[DFT (r2SCAN)] monoclinic Mg2IrTcO6 (space group P21/c): volume = 10.2 Å^3/atom
[linear response in r2SCAN] Sc2WOs3 (space group P63/mmc): electron-phonon mass enhancement parameter λ at the r2SCAN level = 0.93
[DFT (r2SCAN)] monoclinic NaSrCaGeN3 (space group C2/m): E_form = -0.71 eV atom⁻¹
[hybrid DFT (HSE06)] O'3-sodium nickel oxide (space group C2/m): HSE06 Raman shift of the most intense line = 607 cm-1, HSE06 differential Raman cross section per unit volume of the most intense peak above 50 cm⁻¹ = 562.3 10⁻⁹ per cm and steradian, HSE06 Raman efficiency summed over all non-longitudinal modes above 50 cm⁻¹ = 673.3 10⁻⁹ per cm and steradian, area of the most intense Raman band as a percentage of the total spectral area (HSE06) = 84 %, highest zone-centre vibrational wavenumber from HSE06, excluding the LO shift = 638 cm-1
[vdW-DF-cx] Tl2NbS2 (space group P63/mmc): magnetic moment = 0.00 μB/atom
[r2SCAN+rVV10] LiWAs (space group F-43m): volume = 16.4 Å^3/atom
[DFT (PBEsol)] rhombohedral Y2Cd14Ga3 (space group R-3m): G-modulus = 20 GPa, tensile modulus = 53 GPa
[DD-RSH-CAM with spin-orbit coupling] rhombohedral barium selenite (space group R3m): calculated VBM–CBM gap = 5.14 eV
[DFT (r2SCAN)] (10-11) hexagonal Sc4Zr2Si3B3Se3 surface (space group P-62m): surface energy per unit area = 1.42 J m-2
[r2SCAN, for the best-conducting or the mean polarisation] tetragonal Na2W2O5N (space group P4/mmm): energy ħω_pl of the lowest plasma resonance (highest-conductivity or mean polarisation) = 1.79 eV
[DFT (r2SCAN)] monoclinic MgZnBr4 (space group P2/m): volume = 27.2 Å^3/atom
[r2SCAN, for the best-conducting or the mean polarisation] tetragonal NaMgPb (space group P4/nmm): energy ħω_pl of the lowest plasma resonance (highest-conductivity or mean polarisation) = 1.83 eV